First-principles data

According to DFT-r2SCAN, cubic barium disilicide in P4$_{1}$32, no. 213 has a theoretical band gap of 0.18 eV. In the lab, BaSi2 (phase not stated) shows a band gap of 1.3 eV (indirect, approximate).
According to HSE06@PBE, paraelectric lithium niobate in R-3c, no. 167 has a theoretical band gap of 4.45 eV. Experiment gives LiNbO3 (trigonal, R3c) a band gap of 4.0 eV.